| compound | space group | case | method | remark | surface formation energy [J/m^2] |
|---|---|---|---|---|---|
| Fe$_{2}$Co$_{2}$Ni | I4mm | (100) surface, 6.1 Å thin film | HSEsol | doubtful: it includes the strain energy of another functional's geometry | 2.40 |
| VMo$_{4}$Ir$_{5}$ | P4/mmm | (101) surface, 10.8 Å thin film | DFT (PBEsol) | - | 3.35 |
| Mo$_{4}$Rh$_{5}$Zn | P4/mmm | (110) surface, 7.7 Å thin film | r2SCAN meta-GGA | - | 2.80 |
| MnFe$_{4}$ | I4/mmm | (001) surface, 7.0 Å thin film | DFT-LDA | doubtful: it includes the strain energy of another functional's geometry | 3.48 |
| tetragonal scheelite bismuth vanadate | I4$_{1}$/a | (101) surface, 9.3 Å thin film | DFT (PBEsol) | - | 0.43 |
| D024 ZrPt$_{3}$ | P6$_{3}$/mmc | (0001) surface, 6.9 Å thin film | SG4 | doubtful: it includes the strain energy of another functional's geometry | 2.19 |
| Co$_{3}$Ni$_{2}$ | R$\bar{3}$m | (0001) surface, 10.0 Å thin film | N12 | doubtful: it includes the strain energy of another functional's geometry | 2.04 |
| SrPd$_{2}$Sb | Pnma | (100) surface, 11.6 Å thin film | HSE06 hybrid DFT | doubtful: it includes the strain energy of another functional's geometry | 0.98 |